According to r2SCAN meta-GGA, a Si dangling bond (backed by two Si and one O) with added NH2 near the interface of SiO2 on Si0.75Ge0.25(001) strained to Si (0.8 Å from interface 2 on the Si0.75Ge0.25 side) (remark: one site in one model; the site was built around H, so may be tight; a lower structure may be missing; its depth differs with its charge; not checked against measurements) has a passivation ΔE referenced to molecular N2 and H2, midgap Fermi level of Si0.75Ge0.25, negative if exothermic of -1.67 eV and a ΔE_pass for NH3 → 1/2 H2 passivation (exothermic < 0), EF at midgap of Si0.75Ge0.25 of -0.68 eV.
At the optB86b-vdW on r2SCAN geometries level, Cr on Al's site in Ti2AlC (space group P63/mmc) (remark: not checked against measurements) shows a heat of solution of chromium (references: bulk Cr and bulk Al) of 2.35 eV.
According to r2SCAN meta-GGA, phosphorus at a substitutional site (P_Au) in face-centered cubic gold (remark: the same calculation in PBEsol missed its lab check) has a lowest eigenvalue of the elastic dipole tensor (positive for lattice expansion) of 1.2 eV, a P2, elastic dipole tensor eigenvalue with P1 ≤ P2 ≤ P3 (positive for expansion) of 1.2 eV and a maximum eigenvalue of the elastic dipole tensor Pij (positive = expansive) of 1.5 eV.
According to HSE06 on r2SCAN geometries, an O atom (bonded to 1 Ga and 2 Zn; 3.83 Å from the defect) at an O vacancy (charge +2; the missing O was bonded to 2 Ga and 2 Zn; nearest metals Ga at 2.2 Å, Zn at 2.4 Å, Ga at 2.4 Å, Zn at 2.7 Å and Zn at 2.8 Å) in amorphous gallium-zinc oxide (2:1 Ga:Zn) (remark: such values missed their lab check; a learned potential made the glass) has a ¹⁷O quadrupole coupling constant (C_Q) of 5.52 MHz.